Simulation summary

[optB88-vdW//rev-vdW-DF2] elementary step Mo(CH2CHCH2)(CO)* + * → Mo(CH2CHCH2)* + CO* on Mo(111) (remark: the same calculation in rev-vdW-DF2 missed its lab check; the saddle has no imaginary mode on a rigid slab): intrinsic activation energy of the surface step, from the adsorbed reactant = 0.05 eV
[r²SCAN-D4//PBE0-D3(BJ)] gas-phase reaction TeHEt → TeH + Et (remark: spin-orbit coupling is treated only roughly): bond dissociation enthalpy, ΔH_298 = 191.9 kJ/mol